We ran r2SCAN+SOC on Sc6Te3SeS2 [C2/m, no. 12] (remark: doubtful: it includes the strain energy of another functional's geometry) and found that its energy of formation is -1.68 eV per atom.
When the (110) surface of CsRb4Br5 [I4/mmm] (10.4 Å film) is calculated with mBEEF, the electron affinity is 1.25 eV.